crystal	space group	functional	result
orthorhombic NiPtWMn	Pmmm, orthorhombic	GGA-PBEsol	density of states within about 0.4 eV of the Fermi level 0.822 states/eV per atom; spin polarisation near the Fermi level -19.34 %; largest spin moment on one atom 1.618 μB; orbital moment of the most magnetic element 0.046 μB
rhombohedral Cu3SrBa2As3	R32, rhombohedral	PBEsol+D3	density of states within about 0.4 eV of the Fermi level 0.291 states/eV per atom